Task: estimate the a calculation of effective masses (r2SCAN on HSE06's structure, without spin-orbit coupling) result for Cs2TlAlH6 [Fm-3m, No. 225].
Answer: energy separation between the VBM and the opposite-spin valence band edge 0.00 eV and average effective mass of the heavier carrier (r2SCAN) 0.55 m_e

Q: What does a calculation of effective masses (r2SCAN on HSE06's structure, without spin-orbit coupling) give for barium gallate [Cm, No. 8]?
A: The energy separation between the VBM and the opposite-spin valence band edge is 0.00 eV.

Task: estimate the a calculation of effective masses (r2SCAN on HSE06's structure, without spin-orbit coupling) result for hexagonal lithium cadmium borate.
Answer: energy separation between the VBM and the opposite-spin valence band edge 0.00 eV

Q: What does r2SCAN+D4 give for β-gallium(II) sulfide [P6_3/mmc, No. 194]?
A: The energy separation between the VBM and the opposite-spin valence band edge is 0.00 eV.

Q: What does a calculation of effective masses (r2SCAN on HSE06's structure, without spin-orbit coupling) give for YHfTaO6 [P21/c]?
A: The energy separation between the VBM and the opposite-spin valence band edge is 0.00 eV.

Task: estimate the a calculation of effective masses (r2SCAN on HSE06's structure, without spin-orbit coupling) result for RhPS [P2_13, No. 198].
Answer: energy separation between the VBM and the opposite-spin valence band edge 0.00 eV

Task: estimate the a calculation of effective masses (r2SCAN on HSE06's structure, without spin-orbit coupling) result for La2ThO4Te [P4/mmm, No. 123].
Answer: energy separation between the VBM and the opposite-spin valence band edge 0.00 eV